Crystal; Case; Method; Remark; Trap energy ET − EV for the +1/0 transition, with EV of 4H-SiC [eV]; E_CBM − ε(+1/0) in 4H-SiC [eV]; E(+1/0) − EV, with EV of amorphous SiO2 [eV]; CTL (+1/0) depth below the a-SiO2 CBM [eV]
V_O near the nitrided SiO2/polar-face 4H-SiC interface; 2.3 Å inside amorphous SiO2 from interface 2 between nitrided SiO2 and the (000-1) C face of 4H-SiC, 2-fold Si-coordinated site; HSE06; "one site in one model; a metastable level; this method missed its lab check"; 0.64; 2.49; 2.93; 4.54